CaRuFeP2 [I-4m2], on the lattice of SrRuFeP2 by WC → N(E) within ~0.2 eV of EF 0.495 states/eV per atom
CaPdSi2Ge [I4mm] by HSE06 → N(E) within ~0.2 eV of EF 0.257 states/eV per atom
Fe4N3 [I4/mmm] by PBEsol → N(E) within ~0.2 eV of EF 1.072 states/eV per atom, spin polarisation near the Fermi level -42.91 %, highest spin magnetic moment among all atomic sites 1.869 Bohr magnetons
PtCoNi2Al4 [Amm2] by r2SCAN → N(E) within ~0.2 eV of EF 0.372 states/eV per atom, spin polarisation near the Fermi level -15.14 %, highest spin magnetic moment among all atomic sites 1.142 Bohr magnetons
Zr3NO [R-3], +1.12% shear strain between [1-100] and [0001] by PBEsol → N(E) within ~0.2 eV of EF 0.492 states/eV per atom, E_strain 0.615 meV per atom, τ_shear 1.250 GPa
Cu7Pb [Fm-3m] by rSCAN → N(E) within ~0.2 eV of EF 0.283 states/eV per atom
Rh8Ge [I4/mmm], -1.5% biaxial strain in the (110) plane by HISS → N(E) within ~0.2 eV of EF 0.855 states/eV per atom
La2Ni4Sb2CN [C2/m] by HSE03 → N(E) within ~0.2 eV of EF 0.443 states/eV per atom
V3RhPt4 [Amm2], at 16 GPa by PBEsol → N(E) within ~0.2 eV of EF 0.936 states/eV per atom
Zr2TiMoN4 [P2/m], +3% biaxial strain in the (100) plane by PBEsol → N(E) within ~0.2 eV of EF 0.352 states/eV per atom, E_strain 25.97 meV per atom, average in-plane stress (tensile positive) 13.22 GPa
Ca2Ir2Pb [Immm] by r2SCAN → N(E) within ~0.2 eV of EF 0.457 states/eV per atom
CaYLi2Pb2 [P-3m1], on the lattice of CaYLi2Sn2 by HSE12s → N(E) within ~0.2 eV of EF 0.387 states/eV per atom
Sn3GaN [Cmcm] by HSE12s → N(E) within ~0.2 eV of EF 0.349 states/eV per atom
Au3Mg4 [I4/mmm], +3.6% biaxial strain in the (110) plane, other dimensions held by PBEsol+SOC → N(E) within ~0.2 eV of EF 0.339 states/eV per atom
Zr3Se [Cmcm], on the lattice of Ti3Se by PBEsol → N(E) within ~0.2 eV of EF 0.556 states/eV per atom, isotropic shear modulus μ (Hill approximation) 92.49 GPa, VRH Young's modulus 248.9 GPa, Poisson's ratio (Hill) 0.346, longitudinal acoustic velocity (polycrystalline average) 6.508 km s⁻¹, transverse acoustic velocity vT in polycrystalline form 3.160 km s⁻¹
BaCoZnAl [R3m] by WC → N(E) within ~0.2 eV of EF 0.811 states/eV per atom, average vF 3.175 10⁵ m/s
MgNbCu4 [F-43m], on the lattice of MgHfCu4 by PBEsol → N(E) within ~0.2 eV of EF 0.847 states/eV per atom
LaPd2SbAs [P4/nmm] by HSE12s → N(E) within ~0.2 eV of EF 0.255 states/eV per atom
ReTiSe4 [Cmmm] by rMS-RPBEl → N(E) within ~0.2 eV of EF 0.807 states/eV per atom
AlAg [Pmma] by HISS → N(E) within ~0.2 eV of EF 0.154 states/eV per atom
cuprous oxide [P4_2/mnm] by PBEsol → N(E) within ~0.2 eV of EF 0.143 states/eV per atom
AgLaPt2Al2 [P-3m1] by AM05 → N(E) within ~0.2 eV of EF 0.528 states/eV per atom
In2Se [P63/mmc], at 4 GPa by HSE06 → N(E) within ~0.2 eV of EF 0.321 states/eV per atom
Sc2PtCu2 [I4/mmm], -0.8% uniaxial strain along [110] by vdW-DF-C09 → N(E) within ~0.2 eV of EF 0.390 states/eV per atom
Y2Pd3ZnSi4 [P-4m2] by vdW-DF3-opt1 → N(E) within ~0.2 eV of EF 0.309 states/eV per atom
NbMoS4 [R3m], +1.5% shear strain between [11-20] and [1-100] by LDA → N(E) within ~0.2 eV of EF 0.449 states/eV per atom
MoCuO4 [Cmmm] by r2SCAN-L → N(E) within ~0.2 eV of EF 0.125 states/eV per atom, spin polarisation near the Fermi level 31.79 %, highest spin magnetic moment among all atomic sites 0.558 Bohr magnetons
VRu3 [Pm-3m] by PBEsol+SOC → N(E) within ~0.2 eV of EF 1.159 states/eV per atom
Rh3Ni5 [I-4m2] by HSE12s (remark: doubtful: the cell isn't fully relaxed) → N(E) within ~0.2 eV of EF 0.317 states/eV per atom, spin polarisation near the Fermi level -56.49 %, highest spin magnetic moment among all atomic sites 1.381 Bohr magnetons
Cr8Co [I4/mmm], +1.5% biaxial strain in the (001) plane by r2SCAN (remark: doubtful) → N(E) within ~0.2 eV of EF 0.776 states/eV per atom, spin polarisation near the Fermi level 15.09 %, highest spin magnetic moment among all atomic sites 1.701 Bohr magnetons, E_strain 6.714 meV per atom, average in-plane stress (tensile positive) 6.289 GPa
Sc4O [Cmce] by PBEsol → N(E) within ~0.2 eV of EF 1.587 states/eV per atom
IrTi7 [P2/m] by PBEsol → N(E) within ~0.2 eV of EF 1.591 states/eV per atom, ΔE (vs. Fm-3m phase) -108.2 meV per atom